DFT results

| formula | space group | case | functional | lowest static optical phonon frequency at Γ (SCPH, ML potential, 300 K) [cm-1] |
|---|---|---|---|---|
| AlSc | Pm3̄m | temperature: 300 | PET-MAD, anharmonic (SCPH), static frequency at 300 K, on a structure that the potential relaxed and DFT didn't | 291 |